DFT results

Crystal & Symmetry & Case & Functional & Remark & Result \\
\hline
cubic O₃Y₂ & - & complex of the H interstitial and interstitial O, charge -1, C1 symmetry, atom: the defect's O, with 1 H, 4 Y and 6 O as neighbours & DFT-r2SCAN & - & ω_E (stiffest axis, all other atoms clamped) 866 cm⁻¹; Einstein wavenumber along the intermediate principal axis (all other atoms fixed) 417 cm⁻¹; Einstein-oscillator wavenumber ν̃_E for one atom vibrating along its axis of smallest force constant in an otherwise rigid lattice 391 cm⁻¹ \\
hafnium zirconium oxide (HfZrO₄) & Pc & N on the O site, polar orthorhombic phase, Hf and Zr in alternate (001) planes, charge +2, at a 3-fold site of O, C1 symmetry, atom: the defect's N, with 1 O, 1 Hf and 1 Zr as neighbours & DFT-r2SCAN & - & ω_E (stiffest axis, all other atoms clamped) 755 cm⁻¹; Einstein wavenumber along the intermediate principal axis (all other atoms fixed) 659 cm⁻¹; Einstein-oscillator wavenumber ν̃_E for one atom vibrating along its axis of smallest force constant in an otherwise rigid lattice 336 cm⁻¹ \\
A-La₂O₃ & - & complex of N on the O site and Zr on the La site, charge +3, at a 4-fold site of O, C1 symmetry, atom: the defect's N, with 1 O, 1 Zr and 3 La as neighbours & DFT-r2SCAN & - & ω_E (stiffest axis, all other atoms clamped) 817 cm⁻¹; Einstein wavenumber along the intermediate principal axis (all other atoms fixed) 366 cm⁻¹; Einstein-oscillator wavenumber ν̃_E for one atom vibrating along its axis of smallest force constant in an otherwise rigid lattice 283 cm⁻¹ \\
wurtzite AlN & P63mc & O on N's site next to Y on Al's site, charge -1, C1 but nearly Cs symmetry, atom: the defect's O, with 3 Al and 1 Y as neighbours & PBEsol at r²SCAN's lattice & - & ω_E (stiffest axis, all other atoms clamped) 731 cm⁻¹ \\
Ge & - & complex of Si on a lattice site and the F interstitial, at the measured lattice, charge -1, C3v symmetry, atom: the defect's F, with 1 Si and 9 Ge as neighbours & DFT-r2SCAN & the cell may be too small; may depend on the cell's size and k-points & ω_E (stiffest axis, all other atoms clamped) 379 cm⁻¹; Einstein wavenumber along the intermediate principal axis (all other atoms fixed) 253 cm⁻¹; Einstein-oscillator wavenumber ν̃_E for one atom vibrating along its axis of smallest force constant in an otherwise rigid lattice 252 cm⁻¹ \\
4H-CSi & - & complex of S on the C site and a Si vacancy, 4H polytype, charge -2, Cs symmetry, atom: the defect's S, with 3 Si as neighbours & RPBE at r²SCAN's lattice & - & ω_E (stiffest axis, all other atoms clamped) 388 cm⁻¹ \\
c-BN & - & complex of S on the N site and Si on the B site, charge 0, Cs symmetry, atom: the defect's Si, with 3 N, 1 B and 1 S as neighbours & RPBE at r²SCAN's lattice & may depend on the cell's size and k-points & ω_E (stiffest axis, all other atoms clamped) 692 cm⁻¹ \\
α-Al2O3 & R-3c & Cl on O's site, charge +1, C2 symmetry, atom: the defect's Cl, with 4 Al and 2 O as neighbours & RPBE at r²SCAN's lattice & - & ω_E (stiffest axis, all other atoms clamped) 483 cm⁻¹ \\
zinc oxide (ZnO) & - & complex of Cu on the Zn site and the Li interstitial, charge +1, C1 symmetry, atom: the defect's Li, with 3 O, 1 Cu and 5 Zn as neighbours & DFT-r2SCAN & - & ω_E (stiffest axis, all other atoms clamped) 520 cm⁻¹; Einstein wavenumber along the intermediate principal axis (all other atoms fixed) 436 cm⁻¹; Einstein-oscillator wavenumber ν̃_E for one atom vibrating along its axis of smallest force constant in an otherwise rigid lattice 376 cm⁻¹ \\
bixbyite In₂O₃ & - & complex of Si on the In site and interstitial O, charge +2, C1 symmetry, atom: the defect's O, with 1 O and 1 Si as neighbours & DFT-r2SCAN & - & ω_E (stiffest axis, all other atoms clamped) 734 cm⁻¹; Einstein wavenumber along the intermediate principal axis (all other atoms fixed) 512 cm⁻¹; Einstein-oscillator wavenumber ν̃_E for one atom vibrating along its axis of smallest force constant in an otherwise rigid lattice 284 cm⁻¹ \\
orthorhombic hafnium oxide (HfO₂) & Pca2₁ & complex of C on the O site and an O vacancy, charge -2, at a 4-fold site of O, C1 symmetry, atom: the defect's C, with 4 Hf as neighbours & DFT-r2SCAN & - & ω_E (stiffest axis, all other atoms clamped) 784 cm⁻¹; Einstein wavenumber along the intermediate principal axis (all other atoms fixed) 710 cm⁻¹; Einstein-oscillator wavenumber ν̃_E for one atom vibrating along its axis of smallest force constant in an otherwise rigid lattice 640 cm⁻¹ \\
molybdenite (MoS₂) & P6₃/mmc & complex of F on the S site and O on the S site, 2H polytype, at the measured lattice, charge -1, Cs symmetry, atom: the defect's F, with 2 Mo and 1 O as neighbours & DFT-r2SCAN & - & ω_E (stiffest axis, all other atoms clamped) 396 cm⁻¹; Einstein wavenumber along the intermediate principal axis (all other atoms fixed) 308 cm⁻¹; Einstein-oscillator wavenumber ν̃_E for one atom vibrating along its axis of smallest force constant in an otherwise rigid lattice 246 cm⁻¹ \\